Computed values

## Na2ScO6I [R-3]
DFT (LDA) results
calculated lowest direct bandgap: 2.253 eV

## Ti3Cu [P4/mmm]
DFT (r2SCAN) results
cell parameter a: 2.887 Å
cell parameter along the c axis: 7.527 Å
density ρ: 5.482 g cm⁻³
mean nearest-neighbour (NN) spacing: 2.735 Å
mean interatomic distance between copper and its 12 nearest neighbouring atoms: 2.757 Å
observed: a = 4.16, c = 3.59 Å (CuTi3 type)